{"compound": "Li2InGaSe4", "space_group": "#6", "method": "MACE-MPA-0+D3(BJ) (machine-learned potential)", "excess enthalpy over a mechanical mixture of R3m LiInSe2 and R3m LiGaSe2 [meV/atom]": 0.727}
{"compound": "Li4InGa3Se8", "space_group": "#160", "method": "optB88-vdW", "remark": "doubtful: it includes the strain energy of another functional's geometry", "excess enthalpy over a mechanical mixture of R3m LiInSe2 and R3m LiGaSe2 [meV/atom]": 1.081}